- one K atom on a perfect, vacancy-free 1H-MoTe2 ML sheet (freestanding), adatom at its binding site: r²SCAN+rVV10 (remark: the spin state depends on the k-mesh) Hirshfeld moment on K 0.00 Bohr magnetons, total magnetization 1 Bohr magnetons